{"compound": "S2Zr", "space_group": "No. 29", "system": "+0.75% uniaxial deformation along [100]", "method": "DFT (PBEsol)", "longest distance from Zr to its first shell of neighbours [Å]": 2.677, "mean transverse strain [%]": -0.268}
{"compound": "BaPbZr2O6", "space_group": "Cm", "system": "-0.75% biaxial strain in the (100) plane", "method": "DFT (PBEsol)", "longest distance from Zr to its first shell of neighbours [Å]": 2.155, "strain normal to the (100) plane [%]": 0.652}
{"compound": "m-O2Zr", "system": "under biaxial strain of +1.6% in the (010) plane", "method": "DFT (PBEsol)", "longest distance from Zr to its first shell of neighbours [Å]": 2.277, "strain normal to the (010) plane [%]": -1.405}
{"compound": "Hf2O8VZr", "space_group": "No. 65", "system": "under biaxial strain of -2.4% in the (001) plane", "method": "DFT (r2SCAN)", "longest distance from Zr to its first shell of neighbours [Å]": 2.113, "strain normal to the (001) plane [%]": 1.880}
{"compound": "ZrPtSe4", "space_group": "P2/m", "system": "-1.5% uniaxial strain along [100]", "method": "PBE+D3(BJ)", "longest distance from Zr to its first shell of neighbours [Å]": 2.687, "mean transverse strain [%]": 0.311}
{"compound": "Hf3O8Zr", "space_group": "No. 38", "system": "-2% uniaxial deformation along [001]", "method": "DFT (r2SCAN)", "longest distance from Zr to its first shell of neighbours [Å]": 2.079, "mean transverse strain [%]": 0.217}
{"compound": "Si2TiZr", "space_group": "No. 31", "system": "-2% uniaxial deformation along [001]", "method": "DFT (PBEsol)", "longest distance from Zr to its first shell of neighbours [Å]": 2.904, "mean transverse strain [%]": 0.472}
{"compound": "O5Y2Zr", "space_group": "No. 15", "system": "under biaxial strain of +0.75% in the (001) plane", "method": "DFT (PBEsol)", "longest distance from Zr to its first shell of neighbours [Å]": 2.154, "strain normal to the (001) plane [%]": -0.815}
{"compound": "ZrTiO4", "space_group": "Pc", "system": "-2.4% biaxial strain in the (010) plane", "method": "DFT (LDA)", "longest distance from Zr to its first shell of neighbours [Å]": 2.166, "strain normal to the (010) plane [%]": 2.785}
{"compound": "Zr2WMoN4", "space_group": "Cm", "system": "-0.5% biaxial strain in the (001) plane", "method": "DFT (r2SCAN)", "longest distance from Zr to its first shell of neighbours [Å]": 2.314, "strain normal to the (001) plane [%]": 0.325}
{"compound": "ZrTiSiGe", "space_group": "Pm", "system": "+1.5% biaxial strain in the (001) plane", "method": "DFT (PBEsol)", "longest distance from Zr to its first shell of neighbours [Å]": 2.906, "strain normal to the (001) plane [%]": -1.288}
{"compound": "HfO4Zr", "space_group": "No. 59", "system": "+1% uniaxial deformation along [010]", "method": "DFT (PBE)", "longest distance from Zr to its first shell of neighbours [Å]": 2.085, "mean transverse strain [%]": -0.334}
{"compound": "Si2SrZr", "space_group": "No. 38", "method": "DFT (PBEsol)", "longest distance from Zr to its first shell of neighbours [Å]": 2.817}
{"compound": "O8Ti3Zr", "space_group": "No. 3", "system": "under 10 GPa pressure", "method": "DFT (PBEsol)", "longest distance from Zr to its first shell of neighbours [Å]": 2.204, "change in volume [%]": -5.532}
{"compound": "S4WZr", "space_group": "No. 10", "system": "under 1 GPa pressure", "method": "rev-vdW-DF2", "longest distance from Zr to its first shell of neighbours [Å]": 2.542, "change in volume [%]": -2.245}
{"compound": "HfSe8TiZr2", "space_group": "No. 10", "system": "under biaxial strain of -1% in the (100) plane", "method": "r2SCAN+D3(BJ)", "longest distance from Zr to its first shell of neighbours [Å]": 2.687, "strain normal to the (100) plane [%]": 0.446}